Computed values

At the HSE06 level, interstitial O near the interface of SiO2 on the polar faces of Al0.25Ga0.75N (0.5 Å into the amorphous SiO2 from interface 2, the N face, (000-1), of Al0.25Ga0.75N against SiO2, bonded to 2 Si at charge 0, bonded to 1 Ga + 1 Si at charge -2) (remark: one site in one model; the defect moves or rebonds away from this site; not converged with the cell's size; an unsure charge correction; its depth differs with its charge; this method missed its lab check) shows a (0/-2) charge transition level above the VBM of Al0.25Ga0.75N of 2.61 eV, a (0/-2) charge transition level below the CBM of Al0.25Ga0.75N of 1.11 eV, an ε(0/-2) − E_VBM, a-SiO2 of 3.46 eV and an E_CBM(a-SiO2) − ε(0/-2) of 4.01 eV. At the r²SCAN level, N on O's site near the interface of Al2O3 on Al0.25Ga0.75N(0001) (4.7 Å into the amorphous Al2O3 from interface 1, the Ga face, (0001), of Al0.25Ga0.75N against Al2O3, at a site bonded to 3 Al) (remark: one site in one model; the glass itself may hold the carrier; includes a wider rearrangement of the stack; the same calculation in HSE06 missed its lab check) shows a (+2/0) charge transition level above the VBM of Al0.25Ga0.75N of 0.34 eV.